| Compound | System | Theory | Remark | Segregation energy from its most stable site in bulk Ir (negative if bound) (most stable site) [eV] |
|---|---|---|---|---|
| Co at the Σ11 (113)[1-10] symmetric tilt grain boundary in fcc Ir | 1.17 solute atoms per nm² | r2SCAN | this method missed its lab check | -0.12 |